DFT results

HfTiSi4 in Amm2, (010) surface, 5.4 Å film by DFT (PBE) -> mean NN distance 2.517 angstrom, vertical distance between the film's topmost and bottommost nuclei 3.910 angstrom, shortest nearest-neighbor distance 2.374 angstrom
PdNiGe2(100) surface in Pmn21, #31, film thickness 5.4 Å by DFT (PBE) -> mean NN distance 2.384 angstrom, vertical distance between the film's topmost and bottommost nuclei 3.602 angstrom, shortest nearest-neighbor distance 2.328 angstrom
titanium(II) sulfide(11-20) surface in P-6m2, #187, film thickness 8.2 Å by DFT (PBE) -> mean NN distance 2.429 angstrom, vertical distance between the film's topmost and bottommost nuclei 6.902 angstrom, shortest nearest-neighbor distance 2.399 angstrom
ferrous selenide in P4/nmm, #129, nanosheet, 1-layer slab by rev-vdW-DF2 (remark: doubtful) -> mean NN distance 2.299 angstrom, z_max − z_min of the atomic positions 2.808 angstrom, lattice parameter along the a axis 3.641 angstrom